First-principles data

When an O atom (bonded to 3 Ga at 1.84 to 1.94 Å) in amorphous InGaZnO4 of low density (5.24 g/cm³) (defect-free, quenched sample 2) is calculated with DFT (r2SCAN) (remark: such values missed their lab check; a learned potential made the glass), the ¹⁷O quadrupole coupling C_Q (eQV_zz/h) is 4.10 MHz and the electric field gradient asymmetry parameter is 0.76.